Relaxed structures from a DFT study of Cu on B's site in BAs (F-43m)

They can include metastable forms, forms that only their symmetry keeps from distorting, and reference structures, such as a clean host or a free molecule. Many lattices were held, and may come from another functional. Learned potentials proposed many of the starting structures, and made any amorphous part.

A supercell with the defect (108 As, 107 B and 1 Cu atoms, charge -2), relaxed in r2SCAN:
216
Lattice="0 14.3535 0 -14.3535 0 0 0 0 14.3535" pbc="T T T"
B -9.572 0 0
B -4.781 0.001 -0.001
Cu 0 0 0
B -11.932 2.421 0.031
B -7.177 2.392 0
B -9.551 4.803 0.007
B 0 4.782 0
B -11.961 7.177 0
B -7.176 7.177 0.001
B -2.391 7.177 0
B -4.802 9.551 0.006
B 0.001 9.573 -0.001
B -2.421 11.932 0.029
B -7.176 11.962 0
As -8.374 1.195 1.196
As -3.576 1.192 1.191
As -10.742 3.612 1.194
As -5.981 3.589 1.195
As -1.192 3.576 1.192
As -13.158 5.979 1.196
As -8.365 5.989 1.196
As -3.59 5.981 1.195
As -10.764 8.373 1.195
As -5.989 8.365 1.196
As -1.195 8.374 1.195
As -3.611 10.742 1.193
As -13.162 10.777 1.191
As -8.373 10.764 1.195
As -10.778 13.162 1.192
As -5.979 13.158 1.195
As -13.08 1.273 1.276
As -1.273 13.08 1.273
B -11.929 0.031 2.424
B -7.176 0 2.391
B -14.322 2.424 2.424
B -9.564 2.396 2.396
B -4.78 2.386 2.385
B -11.957 4.79 2.396
B -7.175 4.786 2.393
B -2.385 4.781 2.385
B -9.568 7.178 2.393
B -4.785 7.177 2.392
B 0 7.177 2.391
B -11.967 9.573 2.385
B -7.177 9.569 2.392
B -2.395 9.565 2.395
B -0.029 11.932 2.421
B -9.572 11.968 2.385
B -4.788 11.959 2.395
B -2.421 14.324 2.421
As -10.74 1.192 3.614
As -5.981 1.195 3.59
As -1.191 1.192 3.576
As -13.161 3.613 3.614
As -8.371 3.59 3.59
As -3.585 3.585 3.585
As -10.764 5.982 3.59
As -5.98 5.98 3.588
As -1.195 5.981 3.59
As -13.159 8.373 3.59
As -8.374 8.374 3.588
As -3.589 8.372 3.589
As -1.193 10.742 3.611
As -10.769 10.769 3.585
As -5.982 10.764 3.589
As -13.162 13.162 3.576
As -8.373 13.158 3.59
As -3.611 13.161 3.611
B -9.55 0.005 4.803
B 0.001 0.001 4.781
B -11.957 2.396 4.79
B -7.175 2.393 4.785
B -2.385 2.386 4.78
B -14.348 4.804 4.803
B -9.568 4.786 4.786
B -4.782 4.783 4.782
B -11.96 7.178 4.785
B -7.176 7.177 4.784
B -2.392 7.177 4.785
B -9.57 9.571 4.782
B -4.785 9.569 4.785
B -0.006 9.551 4.802
B -11.967 11.968 4.78
B -7.177 11.961 4.785
B -2.395 11.959 4.788
B -4.802 14.348 4.802
As -13.158 1.195 5.98
As -8.365 1.196 5.99
As -3.59 1.195 5.981
As -10.764 3.59 5.983
As -5.98 3.588 5.98
As -1.195 3.589 5.981
As -13.158 5.989 5.99
As -8.372 5.981 5.981
As -3.588 5.98 5.98
As -10.765 8.374 5.98
As -5.981 8.372 5.981
As -1.196 8.365 5.989
As -13.159 10.764 5.981
As -8.374 10.765 5.979
As -3.589 10.765 5.982
As -10.764 13.158 5.981
As -5.989 13.158 5.989
As -1.195 13.158 5.979
B -11.961 0 7.177
B -7.176 -0.001 7.177
B -2.391 0 7.176
B -9.568 2.393 7.178
B -4.785 2.393 7.175
B 0 2.392 7.177
B -11.961 4.785 7.178
B -7.177 4.785 7.177
B -2.393 4.786 7.175
B -9.569 7.177 7.177
B -4.784 7.177 7.176
B -0.001 7.177 7.177
B -11.96 9.568 7.175
B -7.176 9.569 7.176
B -2.392 9.569 7.177
B -9.568 11.961 7.175
B -4.785 11.961 7.177
B 0 11.962 7.176
As -10.765 1.194 8.374
As -5.99 1.196 8.365
As -1.196 1.195 8.374
As -13.159 3.589 8.374
As -8.374 3.588 8.374
As -3.59 3.59 8.371
As -10.765 5.979 8.374
As -5.981 5.981 8.372
As -1.196 5.989 8.365
As -13.158 8.364 8.365
As -8.372 8.372 8.372
As -3.588 8.374 8.374
As -10.764 10.763 8.371
As -5.98 10.765 8.374
As -1.195 10.764 8.373
As -13.158 13.158 8.374
As -8.365 13.158 8.365
As -3.59 13.158 8.373
B -4.803 0.005 9.55
B -14.348 9.551 9.55
B 0 0 9.572
B -11.969 2.385 9.574
B -7.178 2.393 9.568
B -2.396 2.396 9.564
B -9.571 4.782 9.571
B -4.786 4.786 9.568
B -0.007 4.803 9.551
B -11.961 7.175 9.568
B -7.177 7.177 9.569
B -2.393 7.178 9.568
B -9.568 9.568 9.568
B -4.782 9.571 9.57
B -11.957 11.957 9.564
B -7.175 11.961 9.568
B -2.385 11.968 9.572
B -9.551 14.347 9.551
As -3.614 1.192 10.74
As -1.194 3.612 10.742
As -13.161 10.739 10.74
As -10.742 13.159 10.742
As -13.164 1.19 10.78
As -8.374 1.194 10.765
As -10.77 3.584 10.77
As -5.983 3.589 10.764
As -13.159 5.98 10.765
As -8.374 5.979 10.765
As -3.59 5.982 10.764
As -10.764 8.37 10.764
As -5.98 8.374 10.765
As -1.195 8.373 10.764
As -8.371 10.763 10.764
As -3.585 10.769 10.769
As -5.981 13.158 10.764
As -1.192 13.162 10.778
B -2.424 0.031 11.929
B -0.031 2.421 11.932
B -14.322 11.93 11.929
B -11.932 14.322 11.932
B -7.177 0 11.961
B -9.574 2.385 11.969
B -4.79 2.396 11.957
B -11.969 4.779 11.969
B -7.178 4.785 11.961
B -2.396 4.79 11.957
B -9.568 7.175 11.961
B -4.785 7.178 11.96
B 0 7.177 11.961
B -11.957 9.564 11.957
B -7.175 9.568 11.96
B -2.385 9.573 11.968
B -9.564 11.957 11.957
B -4.78 11.968 11.968
As -1.276 1.273 13.08
As -13.08 13.077 13.08
As -10.78 1.19 13.164
As -5.98 1.195 13.158
As -13.164 3.574 13.164
As -8.374 3.589 13.159
As -3.614 3.613 13.161
As -10.765 5.98 13.159
As -5.99 5.989 13.158
As -1.196 5.979 13.158
As -13.158 8.373 13.158
As -8.365 8.364 13.158
As -3.59 8.373 13.159
As -10.74 10.739 13.161
As -5.981 10.764 13.159
As -1.191 10.777 13.162
As -8.374 13.158 13.158
As -3.576 13.162 13.162
B -2.424 2.424 14.322
B -4.803 4.804 14.348
B -9.55 9.55 14.348
B -11.929 11.93 14.322
